| Compound | Symmetry | System | Theory | Result |
|---|---|---|---|---|
| zincblende tin carbide(110) slab | - | 3.6 Å film, hydrogen-capped | r²SCAN | distance between the film's outermost nuclei other than H 1.802 Å; shortest distance between two atoms other than H 2.161 Å |
| Zn₄Te₂SeS | P4̄2m | - | PBEsol+D3(BJ) | bulk modulus 58 GPa |
| platinum nickel germanide (PtNiGe₂) | Pmn2₁ | - | vdW-DF-cx | density of states within about 0.4 eV of the Fermi level 0.320 states/eV per atom |
| TaNbW2S4Se4 | P-6m2 | - | PBE+D3(BJ) | energy of formation -0.88 eV/atom |